tetragonal Y$_2$PtAg (No. 123); WC (remark: doubtful); density of states within about 0.2 eV of the Fermi level 0.680 states/eV per atom
rhombohedral RbSmSe$_2$ (No. 166); BEEF-vdW; density of states within about 0.2 eV of the Fermi level 1.553 states/eV per atom; mean Fermi velocity 0.552 10⁵ m/s; spin polarisation near the Fermi level 99.74 %; largest spin moment on one atom 5.241 μB
rhombohedral vanadium aluminium carbide (V$_2$AlC) (No. 160); mBEEF; density of states within about 0.2 eV of the Fermi level 0.534 states/eV per atom; mean Fermi velocity 3.314 10⁵ m/s
CoPt2Cu2 (R3m), (11-20) surface, 5.3 Å film; GGA-PBEsol; density of states within about 0.2 eV of the Fermi level 0.821 states/eV per atom; spin polarisation near the Fermi level -51.71 %; largest spin moment on one atom 1.988 μB
Sr2NiCu3Si2 (P3m1), (11-20) surface, 10.2 Å film; HSE; density of states within about 0.2 eV of the Fermi level 0.318 states/eV per atom
Mg2Ga (P-62m), (10-10) surface, 4.7 Å film; PBEsol+D3(BJ); density of states within about 0.2 eV of the Fermi level 0.542 states/eV per atom
PdAuIn$_2$, (110) slab, thickness ~12 Å, Sb replacing the outermost In atoms; HSE (remark: doubtful); density of states within about 0.2 eV of the Fermi level 0.226 states/eV per atom
ZrNi$_2$Si, (10$\bar{1}$0) slab, approximately 10 Å thick, indexed in the ordered unit cell, with Pt on the outermost Ni sites; optB88-vdW; density of states within about 0.2 eV of the Fermi level 0.696 states/eV per atom